| Formula | Symmetry | Functional | Heat of formation [eV per atom] |
|---|---|---|---|
| KBiGe<sub>2</sub>P<sub>4</sub> | I-4, tetragonal | PET-OMat-S (machine-learned potential) | 0.06 |
| Ge<sub>2</sub>V<sub>3</sub>C<sub>3</sub>Sn<sub>2</sub> | P3m1, trigonal | MACE-MPA-0 (machine-learned potential) | 0.51 |
| TiHf<sub>2</sub>NbO<sub>8</sub> | C2/m, monoclinic | PBE | -3.06 |
| Mn<sub>6</sub>SiSnC<sub>2</sub> | P4/mmm, tetragonal | LDA | -0.14 |